compound; space group; case; functional; r_min(C–O), charge state q = +6 [angstrom]; Δr(C) from the lattice site, q = +6 [angstrom]; r_min(C–Zr), charge state q = -2 [angstrom]; Δr(C) from the lattice site, q = -2 [angstrom]
zirconia; P4₂/nmc, No. 137; substitutional C on the O site; DD-RSH-CAM; 1.26; 1.85; 2.07; 0.17